* H2 adsorbed on Mo(110) precovered with 2.9 (CH3)3CN per nm², 1.75 nm² cell: optB88-vdW//rev-vdW-DF2 (remark: the same calculation in rev-vdW-DF2 missed its lab check on clean surfaces; an adsorbed state may be short-lived; it may split as it lands; the clean surface's cell may differ in width) E_ads − E_ads(clean surface), positive if weaker 0.02 eV
* H2(ads) on Ru(0001) precovered with cyclopentadienyl (Cp) groups at 1.3 per nm², 1.59 nm² surface supercell: optB88-vdW//rev-vdW-DF2 (remark: the same calculation in rev-vdW-DF2 missed its lab check on clean surfaces; it may split as it lands; the clean surface's cell may differ in width) E_ads − E_ads(clean surface), positive if weaker 0.05 eV
* CHOH adsorbed on Rh(211) precovered with 1.7 hfac per nm², 1.78 nm² cell, hfac: hexafluoroacetylacetonate: rev-vdW-DF2 (remark: this method missed its lab check on clean surfaces; an adsorbed state may be short-lived; the search may have missed a lower arrangement of the layer; the clean surface's cell may differ in width) E_ads − E_ads(clean surface), positive if weaker 0.08 eV